Formula & Space group & System & Method & Result \\
\hline
Cr4S3Se3 & R3 & uniaxial strain ε = +1.6% along [0001] & r²SCAN & lattice parameter a 6.090 Å; c-axis lattice parameter 17.52 Å; density 4.791 g/cm³; mean nearest-neighbour (NN) spacing 2.440 Å; distance from selenium to the closest atom in its first coordination shell 2.496 Å; largest Se–ligand distance in the first coordination shell 2.549 Å \\
Al2Ga3Sb5 & R3m & - & PET-OMat-S (machine-learned potential) & V/N 30.1 Å³ per atom \\